crystal & symmetry & case & theory & remark & calculated direct band gap [eV] & experimental value \\
\hline
Ba2ZrGeO6 & P4/mmm & - & MS0 & - & 2.503 & - \\
ordered Cs$_{0.5}$K$_{0.5}$H & R3m & cell parameters taken from CsRbH$_2$ & PBEsol+D4 & - & 2.525 & - \\
Na2LiSbSe4 & I-4 & on the lattice of Na2LiPSe4 & HSE & - & 2.168 & - \\
Sn$_2$HfS$_6$ & R$\bar{3}$ & at a pressure of 1 GPa & HSE06+D3(BJ) & - & 1.810 & - \\
Cd2Mg2STe3 & P3m1 & - & HSE & - & 1.932 & - \\
CdTe & - & - & DD-r2SCANH & - & 1.640 & band gap 1.47 eV (300 K) \\
In$_7$PAs$_4$Sb$_2$ & R3m & - & r2SCAN0+SOC & doubtful: the k-mesh, or the interpolation on it, may be too coarse & 0.400 & - \\
NiPtTi$_2$Ge$_2$ & P$\bar{4}$m2 & - & DFT-LDA & - & 0.659 & - \\
B$_4$PAs$_2$Sb & R3m & - & HSE & - & 2.488 & - \\
ordered Cd$_{0.75}$Hg$_{0.25}$Te & R3m & +1.5% axial strain in the [1$\bar{1}$00] direction & rSCAN & - & 0.436 & Cd0.75Hg0.25Te (alloy, F-43m): optical gap 1.03 eV (film, electrodeposited, annealed at 300 C, optical absorption) \\
Ge3Si5 & R3m & - & DFT-LDA & - & 0.659 & - \\
InAl2PAs2 & I-4m2 & -1% uniaxial strain along [110] & M05 & - & 2.881 & - \\